Within Stillinger-Weber (force field), CdHgZn2Se4 [P3m1] (remark: without LO-TO splitting) is found to have a maximum zone-center phonon frequency (no LO-TO splitting) of 321 1/cm.

Within SCAN, TlIrZrMg [F-43m] is found to have a volume of 17.8 Å3/atom.